HfCo5Al4 (P4/mmm) by r2SCAN -> magnetic moment per atom 0.00 μ_B/atom
CuAg$_{2}$BrCl$_{3}$ (R$\bar{3}$m) by r2SCAN -> magnetic moment per atom 0.14 μ_B/atom
ZrPu$_{2}$Rb$_{2}$S$_{6}$ (C2/m) by r2SCAN+rVV10 -> magnetic moment per atom 0.00 μ_B/atom
HgAg$_{4}$Cl$_{8}$ (P$\bar{1}$) by r2SCAN+rVV10 -> magnetic moment per atom 0.00 μ_B/atom
TlCuF5 (C2/c) by r2SCAN -> magnetic moment per atom 0.00 μ_B/atom
Na2PuSe2S (C2/m) by r2SCAN -> magnetic moment per atom 0.67 μ_B/atom
VLaOS$_{2}$ (C2/m) by r2SCAN -> magnetic moment per atom 0.00 μ_B/atom
NiFe$_{3}$P$_{2}$ (Pmc2$_{1}$) by r2SCAN -> magnetic moment per atom 0.68 μ_B/atom
SrEuO$_{4}$B (Pnma) by r2SCAN -> magnetic moment per atom 0.86 μ_B/atom
WNiYbNaO$_{6}$ (P2$_{1}$) by r2SCAN+U -> magnetic moment per atom 0.00 μ_B/atom
La2ScSb2 (P4/mbm) by r2SCAN+rVV10 -> magnetic moment per atom 0.15 μ_B/atom
HgCu$_{2}$CaBa$_{2}$O$_{6}$ (Hg1212) by r2SCAN+U -> magnetic moment per atom 0.00 μ_B/atom
GaPtSr$_{2}$ (P2$_{1}$/m) by r2SCAN -> magnetic moment per atom 0.08 μ_B/atom
Ag$_{4}$LiF$_{7}$ (P1) by r2SCAN -> magnetic moment per atom 0.00 μ_B/atom
NiVNb (Imma) by r2SCAN -> magnetic moment per atom 0.27 μ_B/atom
infinite-layer SrFeO2 (P4/mmm) by r2SCAN+U -> magnetic moment per atom 0.00 μ_B/atom